At the rev-vdW-DF2//r²SCAN+rVV10 level, the reaction La-O-H* + Zr(NMe2)4 → La-O-Zr(NMe2)3* + HNMe2 (next cycle's ligand exchange; following O-H* + LaCp3 → O-La(C5H5)2* + CpH and then O-La(C5H5)2* + H2O → O-La(C5H5)(OH)* + CpH and then O-La(C5H5)(OH)* + H2O → O-La(OH)2* + CpH; the grafted La is bonded to two O and two OH of the surface) on α-cristobalite SiO2(101) with 4.9 single silanols per nm² (1.63 nm² cell) (remark: r2SCAN+rVV10 missed its lab check on barriers; a barrierless path may exist; a lower path may exist; other bonds change too; the starting surface has a lower form) shows a forward barrier from the adsorbed state of 0.84 eV.
At the HSE06-D3(BJ)//r²SCAN+rVV10 level, the reaction SiH3CH3(g) → SiH2CH3* + H* (dissociative adsorption) at the two atoms of one dimer (bare Si and bare Si) on bare Si(001)-(2×1) surface, biaxial strain +1.5% (2.44 nm² cell) (remark: r2SCAN+rVV10 missed its lab check on barriers) shows an Ea (relative to the adsorbed state) of 0.32 eV and an effective energy barrier (largest climb from any state to any later state on the path) of 0.32 eV.
At the RPBE//r²SCAN+rVV10 level, the etch step (*N)2SiF2 + CHF3(g) → (*N)SiF3 + *N(CHF2) (CHF3 breaking the Si-N back bond; once the site has reacted with 1 HF; the site also has a dative bond to *NH2) on β-Si3N4(0001) with 6.0 F and 6.0 NH per nm² (1.50 nm² cell) (remark: r2SCAN+rVV10 missed its lab check on barriers) shows a forward barrier from the adsorbed state of 3.08 eV, a transition-state energy relative to the separated reactants of 3.20 eV, a reverse barrier height of 1.57 eV and an overall reaction barrier, taken as the greatest climb from any state to one after it of 3.20 eV.
According to RPBE//r²SCAN+rVV10, the etch step (*Ge)2(*GeI)GeI + HCl(g) → (*Ge)2GeICl + *GeHI (HCl breaking the Ge-Ge dimer bond) on I-Ge(100) surface (2×1, 1 I on each dimer atom) (1.28 nm² cell) (remark: r2SCAN+rVV10 missed its lab check on barriers) has a forward barrier from the adsorbed state of 2.77 eV, a transition-state energy relative to the separated reactants of 2.78 eV and a reverse barrier height of 0.83 eV.
According to HSE06-D3(BJ)//r²SCAN+rVV10, the reaction PH2C(CH3)3(g) → PHC(CH3)3* + H* (dissociative adsorption; PHC(CH3)3 goes to the Ga atom and H to the As atom) at two bonded surface atoms (bare Ga and bare As) on clean GaAs(110) (1.35 nm² cell) (remark: r2SCAN+rVV10 missed its lab check on barriers) has an Ea (relative to the adsorbed state) of 1.54 eV, a transition-state energy relative to the separated reactants of 0.12 eV and an activation energy of the reverse reaction of 0.94 eV.
At the HSE06-D3(BJ)//r²SCAN+rVV10 level, the ligand transfer O* + CF4 → O-CF3* + F*, which hands F to a top Al atom (originally bonded to 3 O) on adsorbate-free amorphous Al2O3 (1.11 nm² cell) (remark: not checked against measurements; one patch of a glass that a learned potential made) shows an activation energy Ea, referenced to the adsorbed state of 1.78 eV, a transition-state energy relative to the separated reactants of 1.57 eV, an activation energy of the reverse reaction of 3.90 eV and an overall activation barrier (maximum energy increase from any state to a subsequent one) of 1.78 eV.
At the RPBE//r²SCAN+rVV10 level, the etch step H(g) → H (on the site's neighbour Ge), with the surface's Si-Ge parted (the first reaction of H• near the Si-Ge back bond of (*Ge)2SiCl2; once the site has reacted with 1 Cl2) on (100) surface of Si0.5Ge0.5 in the 2×1 reconstruction with one Cl at each end of every dimer (near the site: one Ge that starts bonded to Si at 2.37, Si at 2.39, Si at 2.42 and Ge at 2.47 Å, 1.22 nm² cell) (remark: r2SCAN+rVV10 missed its lab check on barriers; another bond may react more easily; includes the strain of a crowded layer; one random arrangement of the alloy; semilocal DFT tends to lower or remove radicals' barriers; the saddle may be that of another motion) shows a forward barrier from the adsorbed state of 0.14 eV, a transition-state energy relative to the separated reactants of 0.25 eV, a reverse barrier height of 1.26 eV and an overall reaction barrier, taken as the greatest climb from any state to one after it of 0.25 eV.